Calculated properties

compound; system; theory; remark; result
free-standing ZrO2 slab (parent phase: cubic Fm-3m, orientation: (111), cation layers: 5); 2 substitutional (NH)_O per 45 Å² of each surface; one-shot HSE06 on r2SCAN+rVV10 orbitals and geometries; "not checked against measurements; the film left that phase as it relaxed, and what it became depends on the search"; "slab excess energy over the bulk crystal and isolated NH3 and H2O at 0 K, divided by the combined area of both faces 1.528 J/m^2; excess energy over the bulk monoclinic (P21/c) polymorph and free NH3 and H2O molecules at 0 K 600.7 meV per cation"
isolated HfO2(111) slab of 5 cation planes constructed from the rhombohedral R3 phase; indexed on a 5.1 × 5.1 × 5.1 Å cell, with 2 × (O replaced by 2 F) on each face per 44 Å² cell, faces named by its polarization as cut; r2SCAN+rVV10; "not checked against measurements; the film left that phase as it relaxed, and what it became depends on the search"; "slab excess energy over the bulk crystal and isolated HF and H2O at 0 K, divided by the combined area of both faces -0.399 J/m^2; excess energy over the bulk monoclinic (P21/c) polymorph and free HF and H2O molecules at 0 K 79.3 meV per cation; vacuum level of the positively polarized surface relative to the negatively polarized surface 0.00 eV"